Simulation summary

According to DFT (r2SCAN), C$_{2}$HfNb [#166] has a TDDFT absorption depth at 30.4 nm of 6.7 nm, a TDDFT absorption depth at 58.4 nm of 6.7 nm, a TD-DFT reflectivity R at λ = 30.4 nm of 3.21 % and a TD-DFT reflectivity R at λ = 58.4 nm of 32.2 %.
According to DFT (r2SCAN), Al$_{5}$CuZr$_{2}$ [#55] has a TDDFT absorption depth at 30.4 nm of 15.7 nm, a TDDFT absorption depth at 58.4 nm of 68.6 nm, a TD-DFT reflectivity R at λ = 30.4 nm of 0.97 % and a TD-DFT reflectivity R at λ = 58.4 nm of 3.51 %.
According to DFT (r2SCAN), CeMn2Si2 [I4/mmm] has a TDDFT absorption depth at 30.4 nm of 38.3 nm, a TDDFT absorption depth at 58.4 nm of 19.6 nm, a TD-DFT reflectivity R at λ = 30.4 nm of 0.52 % and a TD-DFT reflectivity R at λ = 58.4 nm of 3.7 %.
According to DFT (r2SCAN), B$_{6}$Co$_{20}$Mn$_{3}$ [#225] has a TDDFT absorption depth at 30.4 nm of 18.5 nm, a TDDFT absorption depth at 58.4 nm of 6.4 nm, a TD-DFT reflectivity R at λ = 30.4 nm of 1.05 % and a TD-DFT reflectivity R at λ = 58.4 nm of 20.2 %.
According to DFT (r2SCAN), C$_{3}$NTi$_{4}$ [#166] has a TDDFT absorption depth at 30.4 nm of 12.4 nm, a TDDFT absorption depth at 58.4 nm of 5.8 nm, a TD-DFT reflectivity R at λ = 30.4 nm of 1.07 % and a TD-DFT reflectivity R at λ = 58.4 nm of 24.7 %.
According to DFT (r2SCAN), beta-magnesium silicide has a TDDFT absorption depth at 30.4 nm of 862.9 nm, a TDDFT absorption depth at 58.4 nm of 146.2 nm, a TD-DFT reflectivity R at λ = 30.4 nm of 0.02 % and a TD-DFT reflectivity R at λ = 58.4 nm of 1.3 %.
At the DFT (r2SCAN) level, Hf$_{3}$Ir$_{2}$Mn [#65] shows a TDDFT absorption depth at 30.4 nm of 7.1 nm, a TDDFT absorption depth at 58.4 nm of 9.3 nm, a TD-DFT reflectivity R at λ = 30.4 nm of 3.8 % and a TD-DFT reflectivity R at λ = 58.4 nm of 16.8 %.
According to DFT (r2SCAN), AlCu$_{2}$Si$_{2}$ [#129] has a TDDFT absorption depth at 30.4 nm of 40.1 nm, a TDDFT absorption depth at 58.4 nm of 26.7 nm, a TD-DFT reflectivity R at λ = 30.4 nm of 0.28 % and a TD-DFT reflectivity R at λ = 58.4 nm of 6.4 %.